First-principles data

hybrid DFT (HSE06) gives KO2Cl (Cmcm) a calculated bandgap of 3.96 eV. DFT (r2SCAN) gives Ca2Cs2Br5Cl (Amm2) a ⟨ε_∞⟩ of 2.841 and a static refractive index n(0) averaged over directions of 1.686.